First-principles data

[PBE+D3(BJ)] Hf2Se8SnZr (space group #10): theoretical density = 6.709 g/cc, average nearest-neighbour interatomic distance = 2.683 angstrom, unit cell dimension a = 6.541 angstrom, unit cell dimension b = 3.741 angstrom, unit-cell edge length c = 12.13 angstrom, ∠(a, c) of the conventional cell = 90.69 deg
[PBE+D3(BJ)] AlBNP (space group P3m1): theoretical density = 2.574 g/cc, average nearest-neighbour interatomic distance = 1.891 angstrom, unit cell dimension a = 3.048 angstrom, unit-cell edge length c = 13.27 angstrom, average first-shell bond length around the Al site = 2.080 angstrom
[DFT-PBEsol] ordered Sc0.25Al0.75N (space group #8): theoretical density = 3.329 g/cc, average nearest-neighbour interatomic distance = 1.912 angstrom, unit cell dimension a = 11.54 angstrom, unit cell dimension b = 3.209 angstrom, unit-cell edge length c = 5.605 angstrom, ∠(a, c) of the conventional cell = 119.0 deg
[DFT-r2SCAN] BeHg3Zn2Se6 (space group Cm): theoretical density = 6.713 g/cc, average nearest-neighbour interatomic distance = 2.441 angstrom, unit cell dimension a = 21.65 angstrom, unit cell dimension b = 4.116 angstrom, unit-cell edge length c = 7.144 angstrom, ∠(a, c) of the conventional cell = 109.2 deg